Within r²SCAN, InAs (F-43m) with Mg on 3.12% of the In sites (5.6×10²⁰ cm⁻³) (periodic array of neutral dopants, at the undoped r2SCAN+rVV10 lattice) (remark: the same calculation in HSE06 missed its lab check) is found to have a relative change in the optical effective mass due to spin-orbit coupling for the undoped host at the same hole density in the rigid-band approximation of 24 %.
Within r²SCAN, InAs (F-43m) with Zn on 3.12% of the In sites (5.6×10²⁰ cm⁻³) (periodic array of neutral dopants, at the undoped r2SCAN+rVV10 lattice) (remark: the same calculation in HSE06 missed its lab check) is found to have a relative change in the optical effective mass due to spin-orbit coupling for the undoped host at the same hole density in the rigid-band approximation of 24 %.
4H-SiC (P63mc) doped with 7.6×10²⁰ cm⁻³ B (1.56% of the Si sublattice) (periodic array of neutral dopants, site beside 4 C (hexagonal), at the undoped r2SCAN lattice, site symmetry 3m) was studied in r²SCAN (remark: the same calculation in HSE06 missed its lab check; another form is close in energy, and other methods may prefer it), where its relative change in the optical effective mass due to spin-orbit coupling for the undoped host at the same hole density in the rigid-band approximation equals 0.0 %.
heavily antimony-doped 3C-SiC (F-43m) with 1.56% silicon-site substitution (7.6×10²⁰ cm⁻³) (periodic array of neutral dopants, at the undoped r2SCAN lattice) was studied in r²SCAN (remark: the same calculation in HSE06 missed its lab check), where its spin–orbit coupling (SOC) correction to the optical mass for rigid-band filling of the pure host to the same electron density equals 0.0 %.